First-principles data

formula	space group	system	measured	functional	remark	result
radium strontium oxide (Ra₃SrO₄)	Cmmm	-	-	optB86b-vdW	-	heat of formation -2.63 eV atom⁻¹
indium gallium antimonide (InGa₅Sb₆)	R3	under biaxial strain of +1% in the (0001) plane	-	r²SCAN	-	minimum optical phonon frequency ω_min at the Γ point (imaginary modes negative) 39.86 1/cm
Rb2InAlS4	P2/m	-	-	SCAN	-	calculated band-gap energy 2.17 eV
hafnium zinc tin oxide (Hf₄ZnSnO₂)	P6̄m2	-	-	GGA-PBEsol	without LO-TO splitting	highest phonon wavenumber at q = 0 (without LO–TO splitting) 415 1/cm
intermetallic LaSc₂Zn	P4/mmm	-	-	AM05	without LO-TO splitting	highest phonon wavenumber at q = 0 (without LO–TO splitting) 186 1/cm
Mg₄ZnS₃Se₂	R3m	under biaxial strain of -0.5% in the (0001) plane	-	r²SCAN	-	calculated band-gap energy 2.82 eV
chalcopyrite zinc germanium diphosphide	-	-	formation enthalpy -96.7 kJ/mol	GGA-PBEsol	-	heat of formation -0.21 eV atom⁻¹
ordered Sc₀.₂In₀.₈N	I4/m	-	-	PET-MAD-S 1.6 (machine-learned potential)	-	polycrystalline shear modulus in the Voigt-Reuss-Hill approximation 106.7 GPa; polycrystalline Young's modulus (Hill) 266.9 GPa; elastic stiffness c11 301.4 GPa; elastic stiffness c12 110.9 GPa; elastic stiffness c13 124.2 GPa; elastic stiffness c33 284.3 GPa
nickel gold fluoride (NiAu₂F₈)	C2/m	-	-	r2SCAN+rVV10	-	average nearest-neighbor distance at the 6-coordinate Ni site 1.998 Å
CsLiSO₄ (lithium caesium sulphate)	F4̄3m	-	-	GGA-PBEsol	-	calculated band-gap energy 5.40 eV
YAuSTe	R3̄m	-	-	vdW-DF2	-	volume per atom 28.2 Å^3/atom
magnesium cadmium chloride (MgCd₂Cl₆)	C2/m	-	-	rVV10	without LO-TO splitting	highest phonon wavenumber at q = 0 (without LO–TO splitting) 285 1/cm
copper nickel aluminum phosphide (CuNi₄AlP)	P4/mmm	-	-	PBEsol+DMFT	-	calculated band-gap energy 0.00 eV
Ti2VMoN2	Imm2	-3% uniaxial strain along [001], other dimensions held	-	r²SCAN	-	calculated band-gap energy 0.00 eV
hafnium phosphide (Hf₃P₄)	I4̄3d	-	-	PET-OMat-S (machine-learned potential)	-	volume per atom 17.2 Å^3/atom
titanium tantalum carbide (Ti₂Ta₂C₃)	C2/m	same cell size and shape as Cr₂Ta₂C₃	-	r²SCAN	without LO-TO splitting	highest phonon wavenumber at q = 0 (without LO–TO splitting) 921 1/cm